Computed values

According to r2SCAN with a full core hole, an O atom (neighbours Zn at 1.96 Å (which has 4 O), Zn at 2.08 Å (4 O), Zn at 2.11 Å (4 O), In at 2.14 Å (5 O)) in amorphous InGaZnO4 of low density (5.24 g/cm³) (defect-free, quenched sample 4, 1 eV broadening, energy scale calibrated to ZnO's measured peak) (remark: not checked against measurements; a learned potential made the glass) has a peak cross-section of the O K-edge absorption (1st of 2 peaks) of 1.11 Mb and a peak cross-section of the O K-edge absorption (2nd of 2 peaks) of 0.39 Mb.